Computed values

We ran PBEsol ΔSCF on r2SCAN+rVV10 geometries on a surface Ga atom (bonded to 3 N, and to C of the adsorbate; 0.1 Å above the adsorbate-free surface's top heavy atom) beside intact adsorbed AlEt3 on bare GaN(10-10) (coverage 1.01 per nm²) (remark: its lab check passed, but had no case like this; its calibration, in a metal, may not carry over; at best metastable, as a reacted form is lower) and found that its Ga 2p3/2 BE (vs. E_vac of the adsorbate-free surface, one-point calibration to experiment) is 1121.63 eV.
We ran r2SCAN ΔSCF on r2SCAN+rVV10 geometries on a surface Ga atom (bonded to 3 O, and to F of the adsorbate; 0.1 Å below the adsorbate-free surface's top heavy atom; one of 2 alike) beside reacted WF6 (split into F5W (on Ga and O) and F (on Ga)) on bare β-Ga2O3(010) (coverage 0.73 per nm²) (remark: its lab check passed, but had no case like this; the surface is metastable, as it has a lower form; its calibration, in a metal, may not carry over; other products may be lower) and found that its Ga 2p3/2 BE (vs. E_vac of the adsorbate-free surface, one-point calibration to experiment) is 1123.20 eV.
We ran HSE06 ΔSCF on r2SCAN+rVV10 geometries on a surface Ga atom (bonded to 3 As, and to N of the adsorbate; 0.2 Å below the adsorbate-free surface's top heavy atom) beside intact adsorbed SiMe3(NHSiMe3) on bare GaAs(110) surface (coverage 0.74 per nm²) (remark: its lab check passed, but had no case like this; its calibration, in a metal, may not carry over) and found that its Ga 2p3/2 BE (vs. E_vac of the adsorbate-free surface, one-point calibration to experiment) is 1122.05 eV.
When a Ga atom (in CH3Ga; bonded to C, and to 3 Ta of the surface) of reacted GaMe3 (split into CH3Ga (on Ta) and 2 × CH3 (on Ta)) on bare Ta(110) surface (coverage 0.81 per nm²) is calculated with RPBE ΔSCF on r2SCAN+rVV10 geometries (remark: its lab check passed, but had no case like this; its calibration, in a metal, may not carry over; other products may be lower), the BE(Ga 2p3/2) relative to the Fermi edge with single-line experimental calibration is 1116.01 eV.